## GaAlAs2 (C2/m)
PBEsol results
remark: without LO-TO splitting
top zone-centre optical mode: 353 1/cm

## MnAu2Ga (Fm-3m)
HSE06 results
remark: without LO-TO splitting
top zone-centre optical mode: 169 1/cm

## CsKMg2As2 (P4mm)
PET-OMat-S+D3(BJ) (machine-learned potential) results
remark: without LO-TO splitting
top zone-centre optical mode: 291 1/cm

## SrMg2Bi2 (I4/mmm)
SevenNet-l3i5+D3(BJ) (machine-learned potential) results
remark: without LO-TO splitting
top zone-centre optical mode: 220 1/cm

## AcCuTeO6 (P312), strained +2.4% in shear between [11-20] and [0001]
PBEsol results
remark: without LO-TO splitting
top zone-centre optical mode: 683 1/cm

## SbN9 (R-3), at 6 GPa
HSE06+D3(BJ) results
remark: without LO-TO splitting
top zone-centre optical mode: 2307 1/cm

## ZrNb3C3 (R3m)
MACE-MPA-0 (machine-learned potential) results
remark: without LO-TO splitting
top zone-centre optical mode: 590 1/cm

## Hf3TiRh4P4 (P-43m)
r2SCAN results
remark: without LO-TO splitting
top zone-centre optical mode: 316 1/cm

## InGa5NPBi4 (Pmm2)
PBEsol results
remark: without LO-TO splitting
top zone-centre optical mode: 558 1/cm

## Al2TeSe4 (I4/m), uniaxial [110] strain of -3%, laterally clamped
r2SCAN results
remark: without LO-TO splitting
top zone-centre optical mode: 418 1/cm

## Zr8Co2FeNi (P422)
r2SCAN results
remark: without LO-TO splitting
top zone-centre optical mode: 246 1/cm

## YScGe2O7 (C2)
HSE06 results
remark: without LO-TO splitting
top zone-centre optical mode: 937 1/cm